Computed values

We ran DFT-LDA on a W atom occupying an In lattice site (W(In)) in InSiTe3 (P-31m) (1 in 6) (remark: doubtful: the moment doesn't fit the electron count, so bands are partly filled on this k-mesh) and found that its net spin moment of the cell is 2.732 μB and its largest spin moment on one atom is 1.401 μB.
We ran r²SCAN on the neutral Y self-interstitial (Y(i)) in RbYTl2Cl6 (R3) (30-atom cell) and found that its net spin moment of the cell is 0.997 μB and its largest spin moment on one atom is 0.264 μB.
We ran r²SCAN on P substituting for O (next to 3 Mg and 1 Ti) in inverse spinel Mg2TiO4 (Imma) (1 in 16) and found that its net spin moment of the cell is 1 μB and its largest spin moment on one atom is 0.351 μB.
We ran r2SCAN+D3(BJ) on an Au atom occupying a Zr lattice site (Au(Zr)) in monoclinic zirconia (P21/c) (1 in 8) and found that its net spin moment of the cell is 1 μB and its largest spin moment on one atom is 0.357 μB.
When a Tl atom occupying a Hg lattice site (Tl(Hg)) in Ag2HgSnS2Te2 (C2) (1 in 4) is calculated with OFR2 (remark: doubtful), the net spin moment of the cell is 0.118 μB and the largest spin moment on one atom is 0.018 μB.
We ran vdW-DF2 on As substituting for Se (site 2 of 3) in V2Sn2S5Se3 (Pm) (1 in 6) and found that its net spin moment of the cell is 4.126 μB and its largest spin moment on one atom is 1.214 μB.
We ran DFT-LDA on a neutral Se antisite on the Sb site (Se(Sb)) (site 2 of 4) in Bi2Sb4Se4Te5 (P1) (30-atom cell) (remark: doubtful) and found that its net spin moment of the cell is 0.002 μB and its largest spin moment on one atom is 0.000 μB.
When N substituting for O in AuO (I41/a) (1 in 16) is calculated with DFT-LDA, the net spin moment of the cell is 1 μB and the largest spin moment on one atom is 0.251 μB.
We ran r²SCAN on the neutral Sb vacancy (V(Sb)) in LiMnSb (P4/nmm) (24-atom cell) (remark: doubtful) and found that its net spin moment of the cell is 0.333 μB and its largest spin moment on one atom is 4.477 μB.
When P substituting for O (next to 6 Sr) in BaSr3O4 (Pm-3m) (1 in 16) is calculated with BEEF-vdW, the net spin moment of the cell is 0.998 μB.
When a N atom occupying a S lattice site (N(S)) (site 4 of 4) in RbSbS2 (P-1) (1 in 16) is calculated with vdW-DF2, the net spin moment of the cell is 1.002 μB and the largest spin moment on one atom is 0.253 μB.
We ran EV93 on the neutral Bi self-interstitial (Bi(i)) in CsMg4SbBi2 (P4/mmm) (32-atom cell) (remark: doubtful) and found that its net spin moment of the cell is 0.046 μB and its largest spin moment on one atom is 0.006 μB.
When a neutral Mn antisite on the Li site (Mn(Li)) in LiMnPO5 (P-1) (32-atom cell) is calculated with GGA-PBEsol, the net spin moment of the cell is 4 μB and the largest spin moment on one atom is 3.963 μB.
We ran r²SCAN on a Ru atom occupying an Ir lattice site (Ru(Ir)) in RbIrTe2 (R-3m) (1 in 7) and found that its net spin moment of the cell is 0.952 μB and its largest spin moment on one atom is 0.646 μB.
When a Cu atom occupying a Mn lattice site (Cu(Mn)) in Sc2MnS4 (C2/m) (1 in 4) is calculated with LC-ωPBE, the net spin moment of the cell is 4 μB and the largest spin moment on one atom is 4.550 μB.
We ran r2SCAN+D3(BJ) on the neutral Sc vacancy (V(Sc)) (site 4 of 4) in ordered Sc0.5In0.125Ga0.375N (P3m1) (48-atom cell) and found that its net spin moment of the cell is 3 μB and its largest spin moment on one atom is 0.696 μB.
When the neutral As vacancy (V(As)) (site 4 of 4) in ordered Ga0.4Al0.6P0.2As0.8 (R3m) (70-atom cell) is calculated with WC, the net spin moment of the cell is 1 μB and the largest spin moment on one atom is 0.145 μB.
When Sn substituting for B in KBH4 (P42/nmc) (1 in 8) is calculated with r²SCAN, the net spin moment of the cell is 1 μB and the largest spin moment on one atom is 0.036 μB.
We ran GGA-PBEsol on the neutral H interstitial (H(i)) in lithium peroxide (LiO) (P42/mnm) (32-atom cell) (remark: doubtful) and found that its net spin moment of the cell is 0.025 μB and its largest spin moment on one atom is 0.106 μB.
We ran optPBE-vdW on a Cr atom occupying a Mg lattice site (Cr(Mg)) in rock-salt magnesium selenide (1 in 16) and found that its net spin moment of the cell is 4.002 μB and its largest spin moment on one atom is 3.616 μB.
When a neutral F vacancy (5-fold site) in K2UF6 (P-62m) (27-atom cell) is calculated with r²SCAN, the net spin moment of the cell is 7 μB and the largest spin moment on one atom is 2.302 μB.
When the neutral Br vacancy (V(Br)) in PdSe6Br2 (P-1) (27-atom cell) is calculated with mBEEF, the net spin moment of the cell is 0.999 μB and the largest spin moment on one atom is 0.517 μB.
When an I atom occupying a Se lattice site (I(Se)) (site 1 of 5) in ordered Hf0.75Zr0.25S0.75Se1.25 (P1) (1 in 10) is calculated with rev-vdW-DF2 (remark: doubtful), the net spin moment of the cell is 0.308 μB and the largest spin moment on one atom is 0.058 μB.
When a Ta atom occupying a W lattice site (Ta(W)) in ordered Rb1.5Na0.5WO4 (P-3m1) (1 in 6) is calculated with r²SCAN, the net spin moment of the cell is 1 μB and the largest spin moment on one atom is 0.389 μB.